| compound | space group | theory | remark | energy of formation [eV per atom] |
|---|---|---|---|---|
| SrCaZr₂O₆ | P4/mmm | SevenNet-0 (machine-learned potential) | - | -3.16 |
| K₂PdHg₂Cl₈ | C2/m | r²SCAN+rVV10 | - | -1.30 |
| K₃ScH₂F₄ | C2/m | TM | doubtful: it includes the strain energy of another functional's geometry | -2.35 |
| AgHg₂GaTe₄ | I4̄2m | GGA-PBEsol | - | -0.18 |
| LiCa₂CuO₄ | P4/mmm | GGA-PBEsol | - | -2.11 |
| Ag₂TiGaO₄ | C2/m | vdW-DF2 | doubtful: it includes the strain energy of another functional's geometry | -1.74 |
| Pb₆Cd₂TeSSe₆ | I4mm | LDA | doubtful: it includes the strain energy of another functional's geometry | -0.49 |
| CaUSi₄ | C2/c | GGA-PBEsol | - | -0.31 |
| Ti₃Ni₄ | I4/mmm | GGA-PBEsol | - | -0.36 |
| URhAl | P6̄2m | LDA | doubtful: it includes the strain energy of another functional's geometry | -0.41 |
| Hg₄BeSe₂Te₃ | R3m | GGA-PBEsol | - | -0.13 |
| Mo2NbTe6 | C2/m | TM | doubtful: it includes the strain energy of another functional's geometry | -0.32 |
| TaPd₂Ni | I4/mmm | RPA@r²SCAN | doubtful: it includes the strain energy of another functional's geometry | -0.44 |
| AgCd₂InSe₄ | I4̄2m | GGA-PBEsol | - | -0.46 |
| In₅BiSe₄ | Immm | r²SCAN | - | -0.44 |
| Pb₃CaO₄ | Cmmm | r²SCAN | - | -1.58 |